Compound; Case; Theory; Si-F distance at the transition state (a bond that the reaction forms) [Å]; Si-H distance at the transition state (a bond that the reaction forms) [Å]; Scissile F–H bond length in the transition structure [Å]; TS bond distance of the Si–Si bond cleaved in the reaction [Å]; Lower bound on the imaginary frequency of the transition state [cm-1]
Si(110) with a monolayer of H (one on each outermost Si atom); etch step (*Si)(*SiH)2Si(CH3) + HF(g) → (*Si)(*SiH)SiF(CH3) + *SiH2 (HF breaking the Si-Si chain bond), 1.25 nm² cell; r²SCAN+rVV10; 1.99; 1.67; 1.35; 2.70; 790